| Compound | Symmetry | Case | Theory | Computed energy gap [eV] |
|---|---|---|---|---|
| intermetallic In2Tl2Al3Bi7 | R3m, no. 160 | - | HSE06 | 0.00 |
| intermetallic ZrVCu2Ga4 | P4mm, no. 99 | uniaxial strain ε = -1.5% along [100] | HSE12s | 0.00 |